| compound | symmetry | system | functional | remark | result | lab value |
|---|---|---|---|---|---|---|
| SrBiAs | Cmcm, orthorhombic | (001) facet, 6.5 Å film | HSE12 | - | calculated E_gap 0.00 eV | - |
| ScZrCo₂ | Fm3̄m, cubic | - | r2SCAN | doubtful | DOS within ~0.4 eV of EF 0.402 states/eV per atom; largest single-site spin moment (m_max) 1.264 Bohr magnetons | - |
| YZrBi | P4/nmm, tetragonal | (100) facet, 4.3 Å film | PBEsol | - | workfunction 3.43 eV | - |
| Nb₂CSSe | - | freestanding sheet | PBEsol | doubtful | workfunction 5.00 eV | - |
| Nb | P63/mmc | (10-10) surface, 9.4 Å film | MACE-MPA-0 (machine-learned potential) | - | surface energy σ 1.79 J m-2 | Nb (Im-3m): mean surface energy 2.1 J/m² (high temperature, near melting point) |
| URhAl | P6̄2m, hexagonal | Ru-on-Rh substitution (RuRh) (next to 6 Al and 3 U), 11.1% Ru | PBEsol | - | DOS within ~0.4 eV of EF 1.726 states/eV per atom; spin polarization near EF 49.62 %; total spin magnetic moment of the cell 16.07 Bohr magnetons; largest single-site spin moment (m_max) 1.586 Bohr magnetons | - |
| SrRh₂SiGe | Cmme, orthorhombic | As-on-Si substitution (AsSi), 1 in 6 | PBEsol | - | ΔE_sub 0.32 eV | - |
| HfAgZn₁₄ | Amm2, orthorhombic | neutral Zn vacancy (VZn) (next to 2 Ag, 2 Hf and 7 Zn), 32-atom cell | optB88-vdW | - | DOS within ~0.4 eV of EF 0.289 states/eV per atom | - |
| LuTlPo₂ | R3̄m, rhombohedral | - | HSE06 | - | volume 36.3 A^3/atom | - |
| Rb₃SF | Pm3̄m, cubic | - | r2SCAN | - | isotropic shear modulus μ (Hill approximation) 13.00 GPa; Young's modulus (Voigt–Reuss–Hill average) 33.07 GPa; elastic constant C11 56.16 GPa; elastic constant C12 8.14 GPa; elastic constant C44 8.40 GPa; νH 0.272 | - |
| BaTiPt | P4/nmm, tetragonal | Ag-on-Pt substitution (AgPt), 1 in 8 | r2SCAN | - | ΔE_sub 2.62 eV | - |
| TaWS₃Te | - | freestanding sheet | mBEEF | - | DOS within ~0.4 eV of EF 0.482 states/eV per atom | - |
| Co₂BiO₆ | P3̄1m, trigonal | neutral Bi-on-Co antisite (BiCo), 27-atom cell | r2SCAN | - | DOS within ~0.4 eV of EF 0.502 states/eV per atom; spin polarization near EF -34.75 %; total spin magnetic moment of the cell 1.534 Bohr magnetons; largest single-site spin moment (m_max) 0.351 Bohr magnetons | - |
| BaNi₄O₈ | R3̄m, rhombohedral | Be-on-O substitution (BeO) (site 1 of 2), 1 in 16 | r2SCAN | - | DOS within ~0.4 eV of EF 0.205 states/eV per atom; spin polarization near EF 43.64 %; total spin magnetic moment of the cell 6.617 Bohr magnetons; largest single-site spin moment (m_max) 1.640 Bohr magnetons | - |
| Pd3In | Pm-3m | (311) surface, 4.8 Å film | HSE06 | - | workfunction 4.56 eV | - |
| RbNaAgSb | P2₁/m, monoclinic | neutral Ag-on-Sb antisite (AgSb), 32-atom cell | PBEsol | doubtful | calculated largest Eg near the Fermi energy 0.311 eV | - |
| Cs₂TcBr₄I₂ | I4/mmm, tetragonal | (100) facet, 3.9 Å film | r2SCAN | doubtful: the average over energy may be far from the value at the Fermi level itself, and can even change the other way | DOS within ~0.2 eV of EF 1.830 states/eV per atom | - |
| Ca₃Pd₄Sn₂ | C2/m, monoclinic | Si-on-Sn substitution (SiSn), 1 in 8 | GAM | doubtful | DOS within ~0.4 eV of EF 0.492 states/eV per atom | - |
| Y2SiSe | R-3m | - | r2SCAN-L | doubtful: it includes the strain energy of another functional's geometry | formation energy from the elements -1.45 eV/atom | - |
| MnPt4Ni5 | P4/m | (110) surface, 8.4 Å film | EV93 | doubtful | spin polarization near EF -54.04 % | - |
| L12 Ni3Sn | Pm-3m | Cr substituting for Sn, 1 in 8 | r2SCAN | doubtful | spin polarization near EF 17.62 %; total spin magnetic moment of the cell 1.833 Bohr magnetons | - |
| TiIrCuAl | F4̄3m, cubic | (110) facet, 10.7 Å film | LDA | - | workfunction 4.58 eV | - |
| MgZr₃Ni₈ | Cm, monoclinic | neutral Ni vacancy (VNi) (site 4 of 4), 36-atom cell | BEEF-vdW | - | DOS within ~0.4 eV of EF 0.841 states/eV per atom | - |
| Pb₃SnSe₃Te | P4mm, tetragonal | - | r2SCAN | - | volume 30.6 A^3/atom | - |
| HfGeTe | - | (100) film, about 10 Å thick, with Pb for the outermost Ge | HSEsol+SOC | - | DOS within ~0.2 eV of EF 0.239 states/eV per atom | - |
| CoPdNi4 | P3m1 | - | PBEsol | - | bulk modulus K 223 GPa | - |
| Fe₂Rh₈Zn₂Sn₃Pb | I4/mmm, tetragonal | - | PBEsol | - | formation energy from the elements -0.29 eV/atom | - |
| Ca₂MgAg₄Al₃ | P4̄m2, tetragonal | - | PBEsol | - | formation energy from the elements -0.25 eV/atom | - |
| Ag₃CuIn | Pnma, orthorhombic | (100) facet, 7.0 Å film | HSE06 | - | workfunction 4.02 eV | - |
| SnGe₄Si | P1, triclinic | neutral Sn-on-Ge antisite (SnGe) (site 3 of 8), 24-atom cell | SCAN | - | DOS within ~0.4 eV of EF 0.040 states/eV per atom | - |
| Ga₄NP₂As | Cm, monoclinic | O-on-P substitution (OP) (site 2 of 2), 1 in 8 | r2SCAN+rVV10 | - | ΔE_sub -1.07 eV | - |
| TiMn2O6 | P-31m | (10-10) surface, 12.4 Å film | r2SCAN | not the ground state | surface energy σ 2.05 J m-2 | - |